First-principles data

Within r2SCAN+rVV10, C16H18O2 (space group P2_1/c) is found to have an average volume of carbon atoms by Bader partitioning of 9.9 Å3, an average volume of hydrogen atoms by Bader partitioning of 6.6 Å3 and an average volume of oxygen atoms by Bader partitioning of 14.0 Å3. Within DFT (r2SCAN), V4WMo5 (space group P4/mmm) is found to have a DOS(E_F) of 0.55 per eV per atom. Within r2SCAN+rVV10, SnY2Se (space group I4_1/amd) is found to have a shortest Y–Se bond length of 2.95 Å and a shortest Y–Sn bond length of 3.00 Å. Within r2SCAN+rVV10, CdSb-type zinc monoantimonide is found to have an electric field gradient V_zz at Zn of 5.51 ×10²¹ V/m², a zinc electric field gradient (EFG) asymmetry parameter of 0.51, a magnitude of C_Q(Zn) of 16.3 MHz, a highest pure quadrupole resonance frequency of zinc of 4.67 MHz, an electric field gradient V_zz at Sb of 27.8 ×10²¹ V/m² and an antimony electric field gradient (EFG) asymmetry parameter of 0.60. Within r2SCAN+rVV10, AuGeTe (space group P2_1/c) is found to have an average partial charge on gold by Bader partitioning of -0.36 e, an average partial charge on germanium by Bader partitioning of 0.49 e and an average partial charge on tellurium by Bader partitioning of -0.13 e. Within DFT (r2SCAN), IrCaN (space group P4_2/mmc) is found to have a DOS(E_F) (with SOC) of 0.31 per eV per atom and an atomisation energy per atom including spin-orbit effects of 5.17 eV/atom. Within r2SCAN+rVV10, Sn2AgTe3 (space group Immm) (remark: metallic, and in good metals electrons carry most of the heat) is found to have a Pugh's ductility index (B/G) of 2.45, a longitudinal sound velocity of 3.45 km s⁻¹, a shear-wave speed c_s of 1.77 km s⁻¹, a Debye-averaged speed of sound of 1.99 km s⁻¹, a Debye temp. of 193 K and a minimum lattice thermal conductivity κ_min of 0.42 W m⁻¹ K⁻¹. Within DFT (r2SCAN), sodium hexafluoroarsenate (space group Fm-3m) is found to have an energy above the ground-state hull of 10 meV per atom, an energy of cohesion of 3.73 eV/atom and a D_calc of 2.74 g/cm3. SnCe2O2 (space group I4/mmm) was studied in DFT (r2SCAN), where its DOS(E_F) (with SOC) equals 0.47 per eV per atom. K3NaPu2O6 (space group C2/c) was studied in DFT (r2SCAN), where its formation energy from the elements equals -2.58 eV/atom. Mn10HfSi2 (space group Cmcm) was studied in DFT (r2SCAN), where its shortest Mn–Si bond length equals 2.41 Å, its nearest-neighbour spacing d(Mn–Mn) equals 2.50 Å and its shortest Hf–Mn bond length equals 2.95 Å. Al2Pt9Co (space group P4/mmm) was studied in DFT (r2SCAN), where its formation energy from the elements equals -0.52 eV/atom. Zn3Ag (space group P6_3/mmc) was studied in DFT (r2SCAN), where its DOS(E_F) equals 0.21 per eV per atom. Within r2SCAN+U, phosphosiderite (FePO4·2H2O) is found to have a stiffness coefficient c46 of 0.6 GPa. PtNi2Ag2O6 (space group C2/m) was studied in r2SCAN+U, where its atomic volume equals 11.9 Å³ per atom. Within DFT (r2SCAN), InZn4 (space group Cmcm) is found to have a formation energy from the elements of 0.07 eV/atom. Within r2SCAN shifted to the HSE06 gap, KFePd3O8 (space group Cm) is found to have a n_∞ of 2.85, an electronic part of the relative permittivity (ε_el) of 8.11, a refractive index n (λ = 589 nm) of 3.46, a birefringence Δn at long wavelengths of 0.193, a birefringence Δn at 589 nm of 0.401 and a direct absorption edge (α = 1 μm⁻¹) of 2.01 eV. PtLa4Te3 (space group Cmmm) was studied in r2SCAN+rVV10, where its formation energy from the elements equals -1.66 eV/atom. Zn2IrLa (space group Cmcm) was studied in DFT (r2SCAN), where its reflectivity for light of wavelength 450 nm equals 49 %, its reflectivity for light of wavelength 550 nm equals 51 %, its reflectivity for light of wavelength 633 nm equals 56 % and its reflectivity for light of wavelength 650 nm equals 57 %. Within r2SCAN+U shifted to the HSE06 gap, Mn3CaTl4F12 (space group Im-3m) is found to have a n_∞ of 1.75, an electronic part of the relative permittivity (ε_el) of 3.05, a refractive index n (λ = 589 nm) of 1.77, a V-number of 37, a direct absorption edge (α = 1 μm⁻¹) of 4.75 eV and a theoretical absorption edge offset above E_g of 0.70 eV. C30H48O (space group P1) was studied in r2SCAN+rVV10, where its VB1–VB2 splitting equals 0.07 eV. Within DFT (r2SCAN), Al2La8Si (space group C2/m) is found to have a ρλ product along the least favorable axis of 39.9 ×10⁻¹⁶ Ω m². Al2CuIr2CrZr2 (space group P-4m2) was studied in DFT (r2SCAN), where its real permittivity ε′ at 633 nm equals 11 and its imaginary part of the dielectric function at 633 nm equals 19. Within DFT (r2SCAN), Zn4Au3Ag (space group R-3m) is found to have an average volume of silver atoms by Bader partitioning of 16.8 Å3, an average volume of gold atoms by Bader partitioning of 20.4 Å3 and an average volume of zinc atoms by Bader partitioning of 11.7 Å3. Au4Cu2Ca3 (space group C2/m) was studied in DFT (r2SCAN), where its DOS(E_F) equals 0.33 per eV per atom. Within DFT (r2SCAN), RuInF6 (space group R-3) is found to have an average partial charge on indium by Bader partitioning of 2.23 e, an average partial charge on ruthenium by Bader partitioning of 1.87 e and an average partial charge on fluorine by Bader partitioning of -0.68 e. RbBiCu2Cl6 (space group R-3) was studied in r2SCAN shifted to the HSE06 gap with spin–orbit coupling, where its theoretical absorption edge offset above E_g equals 0.06 eV, its direct absorption edge (α = 10 μm⁻¹) equals 2.79 eV, its α at 589 nm (direct transitions only) equals 0.00 per μm and its ideal solar cell efficiency η (thickness L = 0.5 μm, direct absorption) equals 8.4 %. copper(II) tantalate (space group Imm2) was studied in r2SCAN+U, where its number of electrons in occupied 3d states per Cu atom equals 9.2, its occupied Cu 3d band centre relative to the VBM equals -3.21 eV, its number of electrons in occupied 5d states per Ta atom equals 2.3, its occupied Ta 5d band centre relative to the VBM equals -3.77 eV, its number of electrons in occupied 2p states per O atom equals 4.9 and its occupied O 2p band centre relative to the VBM equals -2.47 eV. C5H5N9O6 (space group P-1) was studied in r2SCAN+rVV10, where its average electron effective mass equals 5.60 mₑ. Within r2SCAN+rVV10, GaEu3P3 (space group Cmce) is found to have a free-carrier plasma frequency of 0.86 eV, a square root of the mean-square Fermi velocity of 1.42 ×10⁵ m/s, a figure of merit ρ_0λ of 109 ×10⁻¹⁶ Ω m², a minimum plasma frequency of 0.81 eV, a maximum plasma frequency of 0.92 eV and a resistivity scaling figure of merit ρλ for the best axis of 98.5 ×10⁻¹⁶ Ω m². Within DFT (r2SCAN), Ni4YLa3 (space group Pmm2) is found to have an unscreened Drude ħω_p of 3.67 eV, a minimum principal-axis bare plasma energy ħω_p,min of 2.48 eV, an energy of the lowest plasmon mode of 11.93 eV, a localized surface plasmon resonance quality factor −ε_1/ε_2 at 633 nm of 0.01, a solar energy absorption of an opaque layer of 40 % and a daylight transmission at 10 nm thickness of 22 %. Within DFT (r2SCAN), HfY2N3 (space group I4/mmm) is found to have a CIELAB lightness L* of 35, a redness (a*) of 44, a CIELAB b* of -18 and a C* (CIELAB color) of 48.